According to DFT-HSE06, Zr$_{2}$PtCo$_{3}$Si$_{4}$ (No. 115) has a volume of 13.7 Å³/atom.